DFT results

When gaseous SiF3(SMe) (name: trifluoro(methanethiolato)silane) is calculated with ωB97M-V//ωB97X-D3(BJ), the S 3p share of the extra electron's orbital in the fragmented anion is 88 %, the Si 3p share of the extra electron's orbital in the fragmented anion is 6 % and the root-mean-square radius of the extra electron's orbital in the fragmented anion is 1.4 Å.

When gaseous BCl3(SMe2) (name: trichloro(dimethyl sulfide)boron) is calculated with ωB97M-V//ωB97X-D3(BJ), the S 3p share of the extra electron's orbital in the fragmented anion is 83 %, the Cl 3p share of the extra electron's orbital in the fragmented anion is 9 %, the H 1s share of the extra electron's orbital in the fragmented anion is 5 % and the root-mean-square radius of the extra electron's orbital in the fragmented anion is 1.7 Å.